{"formula": "tetragonal YBa2Cu3O6", "xc": "PW91", "remark": "doubtful", "density of states N(E) averaged over approximately E_F ± 0.4 eV [states/eV per atom]": 0.268}
{"formula": "rhombohedral Sb2Se2Te", "sg": "R3m", "case": "2D form, 1 layer", "xc": "PBE+D3(BJ)", "calculated min. direct gap [eV]": 0.993}
{"formula": "(001) monoclinic silver copper fluoride AgCuF4 surface", "sg": "P21/c", "case": "11.4 Å film", "xc": "LDA", "electron affinity (EA) [eV]": 7.43}
{"formula": "Al2Cu", "sg": "P-3m1", "xc": "optB88-vdW", "density of states N(E) averaged over approximately E_F ± 0.4 eV [states/eV per atom]": 0.259}